{"compound": "isolated slab with 4 metal-atom layers built from bulk P42/nmc Hf0.5Zr0.5O2 in the (110) orientation", "system": "hkl relative to a 3.6 Å × 3.6 Å × 5.2 Å cell, alternating Hf and Zr cation planes, each surface covered with 2 H2O per 26 Å² cell", "method": "HSE06 on r²SCAN+rVV10 geometries", "remark": "not checked against measurements; sensitive to the arrangement of H", "vacuum-level difference ΔE_vac between the two sides (absolute value) [eV]": 0.00}
{"compound": "the reaction SiClI* → SiCl* + I* on Si-terminated CoSi2(111)", "method": "r²SCAN+rVV10//rev-vdW-DF2", "remark": "not checked against measurements", "ΔEr (each adsorbed species calculated separately) [eV]": -0.65}